Computed values

beta-N$_{4}$Si$_{3}$ (space group P6$_{3}$/m), platinum interstitial defect (Pt$_{i}$)
functional: DD-RSH-CAM
distance from the Pt atom to its nearest neighbour, N (charge +2): 2.40 Å
distance from the Pt atom to its nearest neighbour, N (charge +1): 2.37 Å
distance from the Pt atom to its nearest neighbour, N (charge 0): 2.37 Å
distance from the Pt atom to its nearest neighbour, Si (charge -2): 2.47 Å